* AuCuIn (P-6m2): r2SCAN N(E) within ~0.4 eV of EF 0.247 states/eV per atom
* Cd₃Hg₃S₂Te₄ (#156): vdW-DF3-opt1 cell volume per atom 31.7 Å^3/atom
* C₁₄H₆Br₂O₂ (#2), at 2 GPa: LDA (remark: doubtful) conduction-band effective mass 2.68 m_0
* Ni₂B (dinickel boride) (#140), +1% uniaxial strain along [001]: HSEsol N(E) within ~0.2 eV of EF 0.363 states/eV per atom
* Pd₆Te₅S (#155): PBEsol lattice parameter a 7.064 Å, c 16.83 Å, volumetric mass density 8.963 g cm⁻³, mean nearest-neighbour distance 2.687 Å
* FeCoIn (#107): LDA E_MCA/V (easy axis positive) -0.506 MJ/m³, orbital magnetic moment μL of the most magnetic species 0.069 μ_B, VRH Poisson's ratio 0.339, longitudinal acoustic velocity (polycrystalline average) 4.986 km/s, polycrystalline transverse sound velocity 2.458 km/s, Debye temperature from elastic constants 347.4 K
* PuF₃ (plutonium(III) fluoride) (#176): PBEsol (remark: doubtful) N(E) within ~0.2 eV of EF 2.098 states/eV per atom, spin polarisation near the Fermi level 100 %
* In₅AsSb₄ (#82): SevenNet-0+D3(BJ) (machine-learned potential) elastic stiffness constant C44 13.57 GPa, VRH Poisson's ratio 0.377, empirical-model Hv 1.731 GPa, longitudinal acoustic velocity (polycrystalline average) 3.218 km/s, polycrystalline transverse sound velocity 1.429 km/s, Debye temperature from elastic constants 148.8 K
* LaPdAl (P-6m2): SevenNet-0 (machine-learned potential) (remark: doubtful: it relaxed to a cell whose proportions differ from the given one's by over 8%) cell volume per atom 23.1 Å^3/atom
* CsNiBr₃ (caesium nickel bromide) (#194): PBEsol+DMFT highest long-lived on-site d-electron moment in the paramagnetic (PM) phase 1.876 μ_B, highest instantaneous on-site magnetic moment of the d electrons 1.910 μ_B
* SrSnZr₂O₆ (#146), at 4 GPa: DD-r2SCANH calculated energy gap 4.30 eV
* Al₂GaSb₂As (#107): PET-OMAD-S (machine-learned potential) cell volume per atom 21.5 Å^3/atom